DFT results

At the DFT-PBE level, Nb2AsP (space group Imm2) (+2% biaxial strain in the (001) plane, other dimensions held) (remark: doubtful) shows a N(E) within ~0.2 eV of E_F of 0.192 states/eV per atom. According to TPSS, hexagonal Ni2In (at 2 GPa) has a N(E) within ~0.2 eV of E_F of 0.676 states/eV per atom.